Calculated properties

r2SCAN gives LaCoBN [P4/nmm] a 400–700 nm absorption cross section per volume of a sphere in water in the small-particle limit of 17 μm²/μm³ and a 700–1350 nm absorption cross section per volume of a sphere in water in the small-particle limit of 5.3 μm²/μm³.
r2SCAN predicts that Li2RhIn [F-43m] has a 400–700 nm absorption cross section per volume of a sphere in water in the small-particle limit of 28 μm²/μm³ and a 700–1350 nm absorption cross section per volume of a sphere in water in the small-particle limit of 4.7 μm²/μm³.
r2SCAN predicts that tetragonal Al2Mg2Y [I4/mmm] has a 400–700 nm absorption cross section per volume of a sphere in water in the small-particle limit of 15 μm²/μm³ and a 700–1350 nm absorption cross section per volume of a sphere in water in the small-particle limit of 4.5 μm²/μm³.
r2SCAN gives tetragonal InIr2Y3 [P4/mmm] a 400–700 nm absorption cross section per volume of a sphere in water in the small-particle limit of 20 μm²/μm³ and a 700–1350 nm absorption cross section per volume of a sphere in water in the small-particle limit of 6.7 μm²/μm³.
r2SCAN predicts that orthorhombic P2Pt5Sr [Immm] has a 400–700 nm absorption cross section per volume of a sphere in water in the small-particle limit of 18 μm²/μm³ and a 700–1350 nm absorption cross section per volume of a sphere in water in the small-particle limit of 7.3 μm²/μm³.
r2SCAN predicts that orthorhombic Ag5La2Zn5 [Pmmm] has a 400–700 nm absorption cross section per volume of a sphere in water in the small-particle limit of 26 μm²/μm³ and a 700–1350 nm absorption cross section per volume of a sphere in water in the small-particle limit of 3.9 μm²/μm³.
r2SCAN predicts that Y3Rh2Cu [P-3m1] has a 400–700 nm absorption cross section per volume of a sphere in water in the small-particle limit of 25 μm²/μm³ and a 700–1350 nm absorption cross section per volume of a sphere in water in the small-particle limit of 6.5 μm²/μm³.
r2SCAN predicts that tetragonal Al2CaZn9 [I4_1/amd] has a 400–700 nm absorption cross section per volume of a sphere in water in the small-particle limit of 7.3 μm²/μm³ and a 700–1350 nm absorption cross section per volume of a sphere in water in the small-particle limit of 2.6 μm²/μm³.
r2SCAN predicts that tetragonal AsMnV [P4/nmm] has a 400–700 nm absorption cross section per volume of a sphere in water in the small-particle limit of 16 μm²/μm³ and a 700–1350 nm absorption cross section per volume of a sphere in water in the small-particle limit of 4.0 μm²/μm³.
r2SCAN gives orthorhombic AgPd3 [Pmm2] a 400–700 nm absorption cross section per volume of a sphere in water in the small-particle limit of 19 μm²/μm³ and a 700–1350 nm absorption cross section per volume of a sphere in water in the small-particle limit of 4.5 μm²/μm³.
r2SCAN gives TmPtP [P-6m2] a 400–700 nm absorption cross section per volume of a sphere in water in the small-particle limit of 17 μm²/μm³ and a 700–1350 nm absorption cross section per volume of a sphere in water in the small-particle limit of 9.4 μm²/μm³.
r2SCAN gives rhombohedral AuMg4Rh3 [R-3m] a 400–700 nm absorption cross section per volume of a sphere in water in the small-particle limit of 23 μm²/μm³ and a 700–1350 nm absorption cross section per volume of a sphere in water in the small-particle limit of 5.1 μm²/μm³.
r2SCAN+rVV10 predicts that orthorhombic BiCaSn [Cmcm] has a 400–700 nm absorption cross section per volume of a sphere in water in the small-particle limit of 18 μm²/μm³ and a 700–1350 nm absorption cross section per volume of a sphere in water in the small-particle limit of 4.3 μm²/μm³.
r2SCAN predicts that La5PtAu2 [Pbam] has a 400–700 nm absorption cross section per volume of a sphere in water in the small-particle limit of 30 μm²/μm³ and a 700–1350 nm absorption cross section per volume of a sphere in water in the small-particle limit of 4.4 μm²/μm³.
r2SCAN predicts that tetragonal Mg3Pt12Si [P4/mmm] has a 400–700 nm absorption cross section per volume of a sphere in water in the small-particle limit of 12 μm²/μm³ and a 700–1350 nm absorption cross section per volume of a sphere in water in the small-particle limit of 4.4 μm²/μm³.
r2SCAN predicts that orthorhombic AlAu5Ga [Imma] has a 400–700 nm absorption cross section per volume of a sphere in water in the small-particle limit of 18 μm²/μm³ and a 700–1350 nm absorption cross section per volume of a sphere in water in the small-particle limit of 2.1 μm²/μm³.
r2SCAN predicts that tetragonal CaMg2Sn2 [P4/nmm] has a 400–700 nm absorption cross section per volume of a sphere in water in the small-particle limit of 9.3 μm²/μm³ and a 700–1350 nm absorption cross section per volume of a sphere in water in the small-particle limit of 7.0 μm²/μm³.
r2SCAN+U predicts that NaAc4Co3O12 [Im-3] has a 400–700 nm absorption cross section per volume of a sphere in water in the small-particle limit of 9.0 μm²/μm³ and a 700–1350 nm absorption cross section per volume of a sphere in water in the small-particle limit of 12 μm²/μm³.
r2SCAN predicts that La3IrIn [Cmmm] has a 400–700 nm absorption cross section per volume of a sphere in water in the small-particle limit of 17 μm²/μm³ and a 700–1350 nm absorption cross section per volume of a sphere in water in the small-particle limit of 5.6 μm²/μm³.
r2SCAN gives monoclinic AlCeCo [C2/m] a 400–700 nm absorption cross section per volume of a sphere in water in the small-particle limit of 13 μm²/μm³ and a 700–1350 nm absorption cross section per volume of a sphere in water in the small-particle limit of 4.7 μm²/μm³.
r2SCAN gives rhombohedral CInV2 [R-3m] a 400–700 nm absorption cross section per volume of a sphere in water in the small-particle limit of 12 μm²/μm³ and a 700–1350 nm absorption cross section per volume of a sphere in water in the small-particle limit of 4.9 μm²/μm³.
r2SCAN gives tetragonal Al2Nb3 [P4/mbm] a 400–700 nm absorption cross section per volume of a sphere in water in the small-particle limit of 12 μm²/μm³ and a 700–1350 nm absorption cross section per volume of a sphere in water in the small-particle limit of 5.3 μm²/μm³.
r2SCAN gives Cu5Te2S2 [C2/m] a 400–700 nm absorption cross section per volume of a sphere in water in the small-particle limit of 14 μm²/μm³ and a 700–1350 nm absorption cross section per volume of a sphere in water in the small-particle limit of 12 μm²/μm³.
r2SCAN+rVV10 predicts that La4Bi2TeSe [P2/m] has a 400–700 nm absorption cross section per volume of a sphere in water in the small-particle limit of 11 μm²/μm³ and a 700–1350 nm absorption cross section per volume of a sphere in water in the small-particle limit of 12 μm²/μm³.
r2SCAN gives tetragonal AmBrO [P4/nmm] a 400–700 nm absorption cross section per volume of a sphere in water in the small-particle limit of 1.2 μm²/μm³ and a 700–1350 nm absorption cross section per volume of a sphere in water in the small-particle limit of 3.2 μm²/μm³.
r2SCAN predicts that orthorhombic P2W has a 400–700 nm absorption cross section per volume of a sphere in water in the small-particle limit of 7.4 μm²/μm³ and a 700–1350 nm absorption cross section per volume of a sphere in water in the small-particle limit of 2.5 μm²/μm³.
r2SCAN gives cubic Ge6Os7Tm4 [Im-3m] a 400–700 nm absorption cross section per volume of a sphere in water in the small-particle limit of 12 μm²/μm³ and a 700–1350 nm absorption cross section per volume of a sphere in water in the small-particle limit of 5.1 μm²/μm³.
r2SCAN gives hexagonal Ga2Ra [P6/mmm] a 400–700 nm absorption cross section per volume of a sphere in water in the small-particle limit of 14 μm²/μm³ and a 700–1350 nm absorption cross section per volume of a sphere in water in the small-particle limit of 7.6 μm²/μm³.
r2SCAN gives cubic IrPdSc2 [Fm-3m] a 400–700 nm absorption cross section per volume of a sphere in water in the small-particle limit of 25 μm²/μm³ and a 700–1350 nm absorption cross section per volume of a sphere in water in the small-particle limit of 5.0 μm²/μm³.
r2SCAN predicts that tetragonal AuBa2Pt3Zn4 [P-4m2] has a 400–700 nm absorption cross section per volume of a sphere in water in the small-particle limit of 23 μm²/μm³ and a 700–1350 nm absorption cross section per volume of a sphere in water in the small-particle limit of 5.0 μm²/μm³.
r2SCAN+rVV10 gives tetragonal Bi4CuLa2 [P-4m2] a 400–700 nm absorption cross section per volume of a sphere in water in the small-particle limit of 16 μm²/μm³ and a 700–1350 nm absorption cross section per volume of a sphere in water in the small-particle limit of 7.9 μm²/μm³.
r2SCAN gives monoclinic La3Mg2Pd4 [C2/m] a 400–700 nm absorption cross section per volume of a sphere in water in the small-particle limit of 24 μm²/μm³ and a 700–1350 nm absorption cross section per volume of a sphere in water in the small-particle limit of 5.6 μm²/μm³.